{"compound": "rhodochrosite (MnCO3)", "space_group": "R-3c", "system": "-1.5% biaxial strain in the (10-10) plane", "method": "PBE", "mean electron mass [electron masses]": 1.55}
{"compound": "SrAl2TiO6", "space_group": "R32", "method": "LDA", "remark": "doubtful", "mean electron mass [electron masses]": 1.50}
{"compound": "O3PbSe", "system": "two-dimensional (2D) nanosheet, +1.5% biaxial strain in its plane", "method": "PBE", "mean electron mass [electron masses]": 1.22}
{"compound": "BaHfO7Ti2", "space_group": "Imma", "system": "at 12 GPa", "method": "r²SCAN+rVV10", "remark": "doubtful: the result may have an error that comes from the set-up or the analysis", "mean electron mass [electron masses]": 0.94}